According to rev-vdW-DF2, SiH3OC(CH3)(CHC(CH3)(O)) adsorbed on the Co(0001) surface (remark: this method missed its lab check on binding energies; a lower, chelated state may have been missed; some starts fell apart, so it may be short-lived) has a harmonic Gibbs free energy of adsorption at 10 Pa and 200 °C of 0.38 eV, a harmonic Gibbs free energy of adsorption at 10 Pa and 300 °C of 0.65 eV and a harmonic Gibbs free energy of adsorption at 10 Pa and 400 °C of 0.91 eV.